Calculated properties

Q: What does optB88-vdW//rev-vdW-DF2 give for the elementary step Al(CH3)2(Cp)* -> Al(CH3)2* + (Cp)* on the Al/Ru-terminated RuAl(110) slab (remark: the same calculation in rev-vdW-DF2 missed its lab check; further bonds break past the saddle)?
A: The transition-state energy referenced to the vapor-phase reactant is -2.39 eV.

Task: estimate the r2SCAN on HSE06 geometries result for a Hg(Ga) center in beta-gallia (charge +1, spin 1, on the Ga site with 6 O at a mean 2.00 Å, about Cs symmetry, nucleus: Hg with 6 O at 2.09 to 2.20 Å, part of the defect and with the most spin).
Answer: net spin within the atom's Voronoi cell 0.413 electrons

Q: What does r2SCAN on r2SCAN+rVV10 geometries give for a surface F atom (bonded to Si, and to Zr of the adsorbate; level with the adsorbate-free surface's top heavy atom) beside intact adsorbed ZrCl4 on β-Si3N4(0001) with 6.0 F and 6.0 NH per nm² (surface coverage 0.67 nm⁻²)?
A: The ground-state QTAIM charge of F is -0.88 e and the final-state Bader charge of F, including the core-hole charge is -0.08 e.

Task: estimate the rev-vdW-DF2 result for SiH3CH3/CO-covered tetragonal MoSi2(112) (Si-terminated, 9.7 CO/nm²) (periodic surface cell of 1.24 square nanometres) (remark: the surface itself rearranges; the layer rearranges into a lower form than its reference; an adsorbed state may be short-lived; the layer has a lower arrangement that the search missed; may include a further rebuilding of the surface).
Answer: q_Bader(ads) 0.11 e, adsorbate-induced work function change -0.66 eV and highest adsorbate normal-mode frequency (harmonic approximation) 3055 cm^-1

Task: estimate the rev-vdW-DF2 on r2SCAN+rVV10 geometries result for isolated Ga atom on a suspended pristine 1H-WSe2 monolayer (remark: the same calculation in r2SCAN+rVV10 missed its lab check).
Answer: adsorption energy at the most stable site, relative to the isolated atom (positive = bound) 0.96 eV

Task: estimate the optB88-vdW//rev-vdW-DF2 result for SiH2Cl2 adsorbate on RuSi(110) in the CsCl structure, terminated by both Ru and Si, carrying 14.4 preadsorbed Si per nm² (periodic surface cell of 0.97 square nanometres) (remark: the same calculation in rev-vdW-DF2 missed its lab check on clean surfaces; an adsorbed state may be short-lived; it may split as it lands; it binds differently on the clean surface).
Answer: change in E_ads with respect to the pristine surface (positive = less strongly bound) 1.04 eV

Task: estimate the r2SCAN on HSE06 geometries result for the Al(C)–Mg(C) center in cubic diamond (carbon) (charge 0, spin 1/2, about Cs symmetry, nucleus: Al with 6 C at 1.88 to 2.26 Å and 1 Mg at 2.16 Å, part of the defect, 1.93 Å from the atom with the most spin) (remark: the isotropic part lacks core polarization).
Answer: isotropic component of the aluminum-27 hyperfine interaction -51.8 MHz and ²⁷Al anisotropic hyperfine constant b (A∥ = a + 2b) 6.95 MHz

Task: estimate the HISS result for near-interface oxygen vacancy in a-La2O3/a-HfO2 (z = 3.2 Å into a-HfO2 (z = 0 at interface 2), bonding neighbors: 3 Hf) (remark: one site in one model; the glass itself may hold the carrier; the same calculation in HSE06 missed its lab check).
Answer: (0/-1) charge transition level above the a-La2O3 VBM 4.58 eV and (-1/-2) charge transition level above the a-La2O3 VBM 4.91 eV

Task: estimate the detailed balance with unit sticking on optB88-vdW//rev-vdW-DF2 result for Al(C2H5)2(EtCp) adsorbed on Al-terminated NiAl(100) (remark: the same calculation in rev-vdW-DF2 missed its lab check on binding energies; an adsorbate's ring lies on the surface, and has nearly left its metal; some starts fell apart, so it may be short-lived).
Answer: desorption rate constant at 200 °C, log10(k/s⁻¹) -11.7, desorption rate constant at 300 °C, log10(k/s⁻¹) -6.0 and desorption rate constant at 400 °C, log10(k/s⁻¹) -2.1

Q: What does rev-vdW-DF2//r2SCAN+rVV10 give for the ligand transfer F* + AlCl2(CH3) → Cl* + AlFCl(CH3), which hands Cl to a top Zr atom (originally bonded to 6 F) on β-ZrF4(-111) slab (in-plane supercell area: 1.80 nm2) (remark: not checked against measurements)?
A: The ΔE_ads before reaction (negative if bound) is -1.31 eV, the net reaction energy including product desorption, relative to the separated reactants is 0.03 eV, the energy change from the separated reactants to the products as adsorbed, desorption not included is -1.08 eV and the ΔE_des of the gaseous product is 1.11 eV.

Q: What does ωB97M-V/SMD//B3LYP-D4 with 12 explicit outer waters and a learned potential's vibrations give for the aqueous conversion of [Ce(C5H7NO4)(H2O)5]⁺ (square antiprismatic, doublet, ligand bound by 1 amine N and 2 carboxyl O) to [Ce(C5H7NO4)(H2O)6]⁺ (capped square antiprismatic, doublet, ligand bound by 1 amine N and 2 carboxyl O) (balanced by liquid water; ligand, in any protonation state: L-glutamate) (remark: not checked against measurements; unsure by about 10 kJ/mol)?
A: The standard Gibbs energy difference (products − reactants) at 25 °C is 11.0 kJ/mol.

Task: estimate the HSE06 on r2SCAN geometries result for a Zn atom (bonded to 4 O; 2.53 Å from the defect) at interstitial H (charge -1; as a hydroxyl; nearest metals Ga at 2.5 Å, Zn at 2.5 Å, Zn at 2.5 Å, Zn at 2.6 Å and Ga at 2.7 Å) in amorphous GaZnO_x (Ga/Zn = 2/1) (remark: such values missed their lab check; a learned potential made the glass; metals trap two of the electrons; includes a lasting rearrangement of the glass).
Answer: C_Q(⁶⁷Zn) -21.4 MHz

Q: What does DD-r2SCAN give for the Si(C)–F(i) center in 4H-silicon carbide (lowest formation energy configuration for each q) (remark: not checked against measurements)?
A: The lowest principal value of the elastic dipole tensor for q = -1, EF = E_VBM (positive = expansive) is 31.5 eV, the intermediate principal component of the defect elastic dipole in charge state -1, Fermi energy at the valence-band maximum, positive for a defect that expands the host is 33.7 eV and the largest principal value of the elastic dipole tensor in charge state -1 with the Fermi level at the VBM (positive for lattice expansion) is 40.1 eV.

Task: estimate the rev-vdW-DF2 result for the band of the rock of CH3 bonded to N (mixed with the antisymmetric deformation of CH3 bonded to N; the highest in wavenumber of 3 such; 3 modes per cell) at the reacting site after the step Ge-O-H* + Hf(NMe2)4 → Ge-O-Hf(NMe2)3* + HNMe2 (earlier: GeCl4 binds at O-H and loses Cl as HCl, then H2O replaces the grafted group's Cl with OH, releasing HCl (three times)) on SiO2(101) (α-cristobalite, 4.9 single silanols/nm²) (slab model with a cell area of 1.6 nm²) (remark: not checked against measurements; the product may have lower forms).
Answer: infrared intensity per cell for polarization perpendicular to the surface 19 km/mol

Task: estimate the ωB97M-V/SMD//B3LYP-D4 with no outer waters result for [Pd(C2HO4)(H2O)3]⁺ in aqueous solution (square planar, singlet, ligand bound by 1 carboxyl O, protonated at carboxyl O; ligand, in any protonation state: oxalate).
Answer: Wiberg bond order of the Pd–O(carboxyl) bond 0.39, Pd–Ow Wiberg bond index (min) 0.30 and highest WBI among the Pd–H2O bonds 0.35

Task: estimate the r2SCAN on r2SCAN+rVV10 geometries result for the reaction In-O + NH3 → In-NH2 + H-O of one molecule with one In-O bond in non-crystalline In2O3 (attack at the In of one InO6 unit, on a typical 2.24 Å bond whose leaving O is shared by 4 In at 99°, 100° and 103° to it) (remark: barely checked against measurements; a learned potential made the glass; other bonds change too; probably about 0.2 eV too low, to judge by coupled cluster on molecules; the search is unsure in glasses with a metal; includes the molecule's move from another atom, where it may react more easily; the attacked bond doesn't fully break).
Answer: Ea (from the molecule's lowest state next to the bond) 0.91 eV

Q: What does rev-vdW-DF2 give for HCHO* → HCO* + H* on acac-precovered Ru(0001) (2.5 acac/nm²) (1.59 nm² cell, acac: acetylacetonate)?
A: The stretched C-H bond length in the TS geometry (bond breaking) is 1.62 Å, the ν_imag of the transition state (magnitude, slab frozen) is 609 cm^-1, the transition-state net Bader charge of the adsorbate is -0.67 e and the E_ZPE(TS) − E_ZPE(IS) is -0.15 eV.

Q: What does RPBE give for the Se(S)–H(i) center in molybdenite (molybdenum(IV) sulfide) (No. 194) (2H polytype, at the measured lattice, charge -1, Cs symmetry, local vibrational mode: the 3rd highest of 3, a bend or wag of H across its bond to S)?
A: The ν_harm is 621 cm^-1.

Q: What does RPBE//rev-vdW-DF2 give for the reaction Ir(hfac)(CO)2(g) + 1/2 BH3(g) → Ir(s) + 1/2 BH2OC(CF3)(CHC(CF3)(O))(g) + 1/2 Hhfac(g) + 2 CO(g) (Hhfac: hexafluoroacetylacetone (enol), hfac: hexafluoroacetylacetonate) (remark: this method missed its lab check, putting depositions too far uphill)?
A: The ΔEel for the reaction is 0.54 eV, the reaction free energy at 200 °C with each gas at 1 bar is -0.59 eV, the reaction free energy at 300 °C with each gas at 1 bar is -0.81 eV and the reaction free energy at 400 °C with each gas at 1 bar is -1.03 eV.

Q: What does PBEsol on HSE06 geometries give for the Sc(Zr)–Ta(Zr) center in monoclinic zirconium oxide (No. 14) (+1 charge state, S = 1/2, symmetry close to C1)?
A: The total spin population on the O atoms is 1.05 electrons, the total spin population on the Sc atoms is -0.01 electrons, the total spin population on the Ta atoms is 0.00 electrons and the total spin population on the Zr atoms is -0.04 electrons.

Task: estimate the transition-state theory on HSE06-D3(BJ)//r2SCAN+rVV10 result for the reaction GaCl3(g) → GaCl2* + Cl* (dissociative adsorption; GaCl2 goes to the As atom and Cl to the Ga atom) at the two atoms of one dimer (bare Ga and bare As) on bare GaAs(001)-c(4×4)α (central dimer of the block, 1.28 nm² surface cell) (remark: r2SCAN+rVV10 missed its lab check on barriers).
Answer: log10[k(400 °C)/s⁻¹], starting from the adsorbed state 9.3, log10[k(550 °C)/s⁻¹], starting from the adsorbed state 9.9 and log10[k(700 °C)/s⁻¹], starting from the adsorbed state 10.3

Task: estimate the r²SCAN result for one additional Ar atom incorporated in an amorphous Ru50Ta50 matrix (in one cell, at the highest saddle of the easiest endless path, with nearby atoms Ru 2.32, Ta 2.34, Ru 2.39, Ta 2.70 Å away) (remark: a learned potential made the glass).
Answer: magnitude of the imaginary mode of Ar in a rigid host, lowest of three modes 60 cm^-1, rigid-host ν_vib(Ar) for the middle of the three modes 228 cm^-1 and vibrational frequency ν_max of Ar (highest of 3 modes, fixed host) 370 cm^-1

Q: What does r2SCAN+rVV10 give for the band of the antisymmetric Mo-N stretch of NH2 bonded to two Mo (one mode per cell) at the reacting site before the step NH2* → NH* + H* (earlier: NH2 is adsorbed alone) on uncovered (110) face of molybdenum (slab model with a cell area of 1.1 nm²)?
A: The avg. bond length (stretching bonds) is 2.173 Å and the bond-parallel Cartesian force constant k∥ between the two bonded atoms is 7.3 eV/Å².

Q: What does optB88-vdW//rev-vdW-DF2 give for the reaction Hf(CH3)(Cp)* → Hf(Cp)* + CH3* on Si-terminated HfSi(210) (axes b < c < a) (remark: this method puts whole depositions too far uphill)?
A: The reaction energy relative to isolated adsorbed species, without coadsorbate interactions is 1.06 eV.

Q: What does r²SCAN give for Ti at the Σ3 (112)[1-10] symmetric tilt grain boundary in fcc Rh (1.41 solute atoms per nm²) (remark: this method missed its lab check)?
A: The segregation energy at the most favorable segregation site, referenced to the lowest-energy bulk Rh site (negative means segregation is favorable) is -0.10 eV.

Q: What does RPBE//rev-vdW-DF2 give for SiH2I2 on the Co/Si-terminated (100) surface of CoSi at an initial CH2CHCH2 coverage of 3.4 nm⁻² (periodic surface cell of 1.17 square nanometres) (remark: the same calculation in rev-vdW-DF2 missed its lab check on clean surfaces; the layer rearranges into a higher form than its reference, and a lower one may exist; it may split as it lands; an adsorbate has partly split; an adsorbed state may be short-lived)?
A: The change in E_ads with respect to the pristine surface (positive = less strongly bound) is 1.88 eV.

Task: estimate the RPBE-D3//r2SCAN+rVV10 result for SiHCl3 on the fluorinated rutile SnO2(110) surface carrying 4.7 terminal and 4.7 bridging F atoms per nm² (coverage 0.78 per nm², reacted: split into SiF2Cl2 (with F2 from the surface, unbound) and HCl (unbound), 1 Si-H and 1 Si-Cl bonds opened and 1 Cl-H bond formed) (remark: not checked against measurements; electrons probably enter the slab's conduction band, so it's sensitive to the cell and method; depends on the slab's thickness; other products may be lower).
Answer: reactive adsorption energy E_ads vs. gas-phase adsorbate (more negative = stronger binding) -1.60 eV

Task: estimate the r²SCAN result for a Ga atom (with a share of the trapped electrons; neighbours O at 1.85, 1.85 and 1.99 Å; nearest metal Ga at 2.41 Å; 1.76 Å from the defect) at an O vacancy with one H 2.2 Å away (charge -1; as H on metal; the missing O was bonded to 1 In and 2 Ga; the metals nearest to the vacant site are Ga at 1.0 Å, Ga at 1.8 Å, In at 2.7 Å, In at 3.0 Å and Zn at 3.4 Å) in amorphous In-Ga-Zn oxide (In:Ga:Zn = 2:1:1) (remark: such values missed their lab check; a learned potential made the glass; metals trap two of the electrons, and in HSE06 such forms are almost never as stable as charge +1).
Answer: ⁷¹Ga NMR quadrupolar coupling parameter C_Q 25.4 MHz and quadrupolar asymmetry parameter ηQ 0.30

Q: What does one-shot HSE06 on r2SCAN+rVV10 orbitals and geometries give for a freestanding ZrO2 membrane with (-111) faces and 6 cation layers, derived from the monoclinic P21/c polymorph (unpassivated, 1 Sn on Zr sites per 44 Å² surface cell, dopants in the top cation layer) (remark: not checked against measurements; the k-mesh can miss a band edge)?
A: The ionisation energy I for the face near the dopant sites is 7.66 eV, the VBM depth below the far-side vacuum level is 7.60 eV, the electron affinity of the surface near the dopants is 2.94 eV, the electron affinity (EA) at the face farther from the dopants is 2.88 eV and the computed VBM–CBM gap (counting any surface states) is 4.72 eV.

Q: What does DD-PBE0 on HSE06 geometries give for Ga on Al's site next to Mg on Al's site in theta-Al2O3 (C2/m) (charge +1, spin 1, on the Al site with 4 O at a mean 1.77 Å and the Al site with 6 O at a mean 1.93 Å, about C1 symmetry, nucleus: Ga with 4 O at 1.81 to 1.85 Å, part of the defect, 4.24 Å from the atom with the most spin)?
A: The ⁶⁹Ga nuclear quadrupole coupling eQV_zz/h is 17.9 MHz and the net spin within the atom's Voronoi cell is 0.000 electrons.

Task: estimate the r²SCAN result for a near-interface N dangling bond with two Si back bonds for Si3N4 on polar-oriented GaN (2.7 Å into the amorphous Si3N4 from interface 1, the Ga face, (0001), of GaN against Si3N4, total charge 0, reaction: N-H + H′2 → N-H′ + HH′) (remark: one path at one site in one model; only one step of a longer route, starting from an intermediate; not checked against measurements).
Answer: initial-state energy EIS referenced to the isolated neutral passivated dangling bond and H2(g) 0.82 eV

Task: estimate the PBE0-D3(BJ) on r2SCAN+rVV10 geometries result for the reaction In-O + HBr → In-Br + H-O of one molecule with one In-O bond in non-crystalline InGaZnO4 (a single bond of length 2.09 Å selected for low TS energy, target In bound to 5 O, departing O bound to 1 Zn plus 2 In at 93° and 132° from the bond) (remark: a learned potential made the glass).
Answer: computed band gap at Γ of the host cell before the molecule is added 3.42 eV